First-principles data

[r2SCAN] ScZr12Al3 (P4/mmm): Im ε_inter at ħω = 0.5 eV = 86, Im ε_inter at ħω = 0.75 eV = 70, Im ε_inter at ħω = 1 eV = 50, Im ε_inter at ħω = 1.25 eV = 41, Im ε_inter at ħω = 1.5 eV = 32, Im ε_inter at ħω = 2 eV = 22
[r2SCAN] Ba2O2SbSe2 (I4/mmm): Im ε_inter at ħω = 3 eV = 3.7, Im ε_inter at ħω = 5 eV = 7.2
[r2SCAN] BaIr3Si7 (R-3c): Im ε_inter at ħω = 3 eV = 19, Im ε_inter at ħω = 5 eV = 16
[r2SCAN] Ag2Cu7 (I4/mmm): Im ε_inter at ħω = 3 eV = 5.3, Im ε_inter at ħω = 5 eV = 5.6
[r2SCAN] Cr8HfTa3 (P3m1): Im ε_inter at ħω = 3 eV = 24, Im ε_inter at ħω = 5 eV = 10
[r2SCAN] Zr3Ni2Cu4 (P-62m): Im ε_inter at ħω = 3 eV = 14, Im ε_inter at ħω = 5 eV = 7.0
[r2SCAN] AuCuInPt (I-4m2): Im ε_inter at ħω = 0.5 eV = 43, Im ε_inter at ħω = 0.75 eV = 26, Im ε_inter at ħω = 1 eV = 17, Im ε_inter at ħω = 1.25 eV = 13, Im ε_inter at ħω = 1.5 eV = 11, Im ε_inter at ħω = 2 eV = 10
[r2SCAN+rVV10] Ag2Bi3Sr3 (Cmcm): Im ε_inter at ħω = 0.5 eV = 15, Im ε_inter at ħω = 0.75 eV = 8.3, Im ε_inter at ħω = 1 eV = 8.1, Im ε_inter at ħω = 1.25 eV = 9.1, Im ε_inter at ħω = 1.5 eV = 11, Im ε_inter at ħω = 2 eV = 12
[r2SCAN] InSn2Y (I4/mmm): Im ε_inter at ħω = 3 eV = 14, Im ε_inter at ħω = 5 eV = 5.4
[r2SCAN] BaIn2Mg (R-3m): Im ε_inter at ħω = 3 eV = 10, Im ε_inter at ħω = 5 eV = 3.6
[r2SCAN] MgPtAgZn (F-43m): Im ε_inter at ħω = 0.5 eV = 34, Im ε_inter at ħω = 0.75 eV = 66, Im ε_inter at ħω = 1 eV = 24, Im ε_inter at ħω = 1.25 eV = 12, Im ε_inter at ħω = 1.5 eV = 6.5, Im ε_inter at ħω = 2 eV = 2.7
[r2SCAN] Ag2Au2Zn (C2/c): Im ε_inter at ħω = 0.5 eV = 116, Im ε_inter at ħω = 0.75 eV = 52, Im ε_inter at ħω = 1 eV = 30, Im ε_inter at ħω = 1.25 eV = 23, Im ε_inter at ħω = 1.5 eV = 14, Im ε_inter at ħω = 2 eV = 5.1